DFT results

Crystal	Symmetry	Case	Functional	Remark	Result
reaction Mo(CH2CHCH2)Cp(CO)2* + O* → Mo(CH2CHCH)Cp(CO)2* + OH* on Mo(110) precovered with 9.1 O per nm²	-	1.75 nm² cell	rev-vdW-DF2	this method missed its lab check on clean surfaces' barriers; the layer rearranges into a higher form than its reference, and a lower one may exist	reaction barrier referenced to the separately adsorbed reactants 1.62 eV
RhAl	Pm-3m	randomly placed Ti atoms on Al sites, 11.8 per 100 lattice sites, or 24% of the Al sites, atoms at rest, averaged over directions	r2SCAN + Kubo-Greenwood on PBEsol geometries	-	electrical resistivity in the T → 0 limit 92.2 μΩ cm; residual resistivity per unit defect concentration 7.8 μΩ cm per % of sites
PbZrO3	Pbam	interstitial N	HSE06	-	nearest-neighbor N-O distance (charge state +5) 1.35 angstrom; nearest-neighbor N-O distance (charge state +3) 1.25 angstrom; nearest-neighbor N-O distance (charge state 0) 1.36 angstrom; nearest-neighbor N-O distance (charge state -1) 1.45 angstrom
amorphous indium gallium oxide with an atomic In:Ga ratio of 1:1	-	In atom (bonded to 6 O; 3.99 Å from the defect) at an O vacancy (charge 0; the missing O was bonded to 2 In and 2 Ga; nearest metals Ga at 1.3 Å, In at 1.9 Å, In at 2.2 Å, Ga at 2.6 Å and Ga at 3.6 Å)	r2SCAN	not checked against measurements; a learned potential made the glass; with the core hole its sign may differ	In 1s binding energy shift in the initial-state approximation, relative to the In mean in the pristine film 0.28 eV; initial-state In 1s core-level binding energy shift relative to the same atom in the defect-free structure -0.02 eV